Calculated properties

Within DFT-PBEsol, ordered Sc$_{0.25}$Ga$_{0.25}$Al$_{0.5}$N (No. 6) (at 8 GPa) is found to have a volume of 11.1 Å³ per atom.

ordered Ga$_{0.5}$Al$_{0.5}$BAs$_{2}$ (No. 38) was studied in DFT-r2SCAN, where its volume equals 18.0 Å³ per atom.

ZnCdCl4 (P2221) was studied in optB88-vdW, where its volume equals 26.8 Å³ per atom.

CuAuRb$_{2}$Se$_{2}$ (No. 12) was studied in WC, where its volume equals 33.9 Å³ per atom.

Within rVV10, ordered Ga$_{0.625}$Al$_{0.375}$Te$_{0.125}$Se$_{0.875}$ (No. 156) is found to have a volume of 26.4 Å³ per atom.

Within PET-OMAD-S (machine-learned potential), In$_{3}$ZrHf$_{5}$Mg$_{3}$ (No. 2) is found to have a volume of 20.8 Å³ per atom.

Within DFT-HSE06, Ir$_{2}$MnTa (No. 119) (remark: not the ground state) is found to have a volume of 15.1 Å³ per atom.

Within DFT-r2SCAN, Y2CN2O2 (P-3m1) (-3% biaxial strain in the (0001) plane) is found to have a volume of 13.4 Å³ per atom.